DFT (r2SCAN) predicts that Sc3TiO6 (R-3, rhombohedral) has a ΔEf of -3.66 eV/atom.
DFT (r2SCAN) gives Ti5V (Amm2, orthorhombic) (non-spin-polarized) a ΔEf of 0.09 eV/atom.
DFT (PBEsol) gives Nb2Mo2C3 (C2/m) a ΔEf of -0.42 eV/atom.
DFT (r2SCAN) predicts that S8O (Pca2_1, orthorhombic) has a ΔEf of -0.12 eV/atom.
DFT (r2SCAN) predicts that Sc6In2O (Fm-3m, cubic) has a ΔEf of -1.04 eV/atom.
r2SCAN+rVV10 gives La3InTe6 (Cmc2_1, orthorhombic) a ΔEf of -1.48 eV/atom.
As measured, GaSe (phase not stated) has a formation enthalpy of -161.2 kJ/mol. r2SCAN+rVV10 gives 4H-GaSe a ΔEf of -0.68 eV/atom.
DFT (r2SCAN) gives Ca5Nb4O15 (P-3c1) a ΔEf of -3.15 eV/atom.